Calculated properties

[PBEsol on r²SCAN+rVV10 geometries] unsupported (100) nanosheet of 7 cation layers taken from cubic rock-salt MgO (Fm-3m), 3×3 cell, bare, doped with 1 Ca for Mg per 79 Å² cell, dopants in the outermost cation layer (remark: not checked against measurements): solution energy (taking up rock-salt CaO and giving off rock-salt MgO) = 0.041 eV per Ca, change on doping in the vacuum-level step (face near the dopants minus far face) = -0.38 eV